Calculated properties

Compound; Case; Method; Remark; Core-level C 1s binding energy (from the vacuum level of the adsorbate-free surface, calibrated to one measured line) [eV]
(0001)-oriented α-Al2O3 with its surface hydroxylated to 15.3 bridging OH per nm²; "C atom (in a molecule with no bond to the surface; bonded to 3 H and N; one of 2 alike) of intact adsorbed 1,3-dimethylimidazol-2-ylidene, adsorption density 0.73 nm⁻²"; PBEsol ΔSCF on r2SCAN+rVV10 geometries; -; 290.90
hydroxyl-terminated wurtzite ZnO(0001) with bridging OH at a surface density of 5.6 nm⁻²; "C atom (in C8H21N2Sn; bonded to 3 H and C; one of 3 alike) of the adsorbed product of the step O-H* + Sn(tBu)(NMe2)3 → O-Sn(tBu)(NMe2)2* + HNMe2, adsorption density 0.92 nm⁻²"; r2SCAN ΔSCF on r2SCAN+rVV10 geometries; "its lab check passed, but had no case like this; the slab has an unscreened polarization field; the slab's own field lowers the top's lines by roughly 0.2 eV against the substrate's; the product may have lower forms"; 288.36
pristine InP (110) facet; C atom (bonded to H and 2 O) of intact adsorbed HCOOH, adsorption density 0.68 nm⁻²; r2SCAN ΔSCF on r2SCAN+rVV10 geometries; "its lab check passed, but had no case like this; less sure, as electrons probably drifted into a level that the hole pulls down"; 293.54
hydroxylated monoclinic ZrO2(-111), with 4.5 bridging OH per nm²; C atom (bonded to H, N and C) of intact adsorbed pyrrole, coverage 0.75 per nm²; HSE06 ΔSCF on r2SCAN+rVV10 geometries; its lab check passed, but had no case like this; 290.07